Task: estimate the PBEsol result for the (11-20) MnFeNi surface (space group No. 156) (4.9 Å film) (remark: doubtful).
Answer: workfunction 4.6 eV